{"formula": "amorphous InGaZnO_x (In/Ga/Zn molar ratio 1/2/1)", "case": "Zn atom (bonded to 4 O; to 5 O without the defect; 2.98 Å from the defect) at interstitial H (charge -1; as a hydroxyl; nearest metals Ga at 2.3 Å, Ga at 2.3 Å, Zn at 2.8 Å, Zn at 3.0 Å and In at 3.0 Å)", "xc": "LAK on r2SCAN geometries", "remark": "such values missed their lab check; a learned potential made the glass; metals trap two of the electrons, and in HSE06 such forms are almost never as stable as charge +1; includes a lasting rearrangement of the glass", "⁶⁷Zn C_Q [MHz]": 16.9}
{"formula": "single Au atom adsorbed on the Ru(0001) surface at a biaxial tensile strain of 3%", "xc": "transition-state theory on PBEsol with r2SCAN+rVV10's prefactor", "remark": "not checked against measurements", "hop frequency per pathway in the easiest direction at 25 °C [s⁻¹]": 7e+09, "hop frequency per pathway in the easiest direction at 100 °C [s⁻¹]": 1.9e+10}
{"formula": "Al7BN8", "sg": "Cm", "case": "interstitial Ag, an ordered alloy", "xc": "r2SCAN with HSE06 band edges", "remark": "a lower state may be missing", "zero-phonon line (ZPL) for hole capture at q = 0 [eV]": 3.63, "relaxation energy E_rel (hole capture, initial charge 0) [eV]": 1.60, "mean energy of the phonons coupled to hole capture by a centre of charge 0 [meV]": 76, "lower bound on the HR factor for hole capture at charge 0": 21.2, "classical hole capture barrier from the configuration coordinate diagram (initial charge 0) [eV]": 0.64, "FWHM at 300 K of the luminescence from hole capture by a centre of charge 0 [eV]": 0.86}
{"formula": "cubic AlAs", "case": "substitutional germanium on the aluminum site (Ge_Al), total spin moment of 0 μB in the +1 charge state and 1 μB in the 0 charge state", "xc": "hybrid DFT (HSE06)", "remark": "such values missed their lab check", "FWHM at 0 K of the luminescence from hole capture by a centre of charge 0 [eV]": 0.18}